{"formula": "Y3Ag4Zn2", "sg": "C2/m", "xc": "r²SCAN", "resistivity–mean free path product along the worst axis [×10⁻¹⁶ Ω m²]": 20.1}
{"formula": "VU2Rb2Se6", "sg": "C2/m, No. 12", "xc": "HSE", "computed E_gap [eV]": 1.67}